An Au-for-Ge substitution in rutile GeO<sub>2</sub> in #136 was studied in DD-RSH-CAM (remark: this charge state isn't settled), where its shortest Au–O bond length, q = +1 equals 1.94 Å, its Au displacement from the ideal lattice site, charge state +1 equals 0.00 Å, its shortest Au–O bond length, q = 0 equals 1.95 Å, its Au displacement from the ideal lattice site, charge state 0 equals 0.00 Å, its shortest Au–O bond length, q = -1 equals 2.07 Å and its Au displacement from the ideal lattice site, charge state -1 equals 0.00 Å.
The Au interstitial in ceria (CeO<sub>2</sub>) was studied in DD-RSH-CAM (remark: this charge state isn't settled), where its shortest Au–O bond length, q = -1 equals 2.45 Å.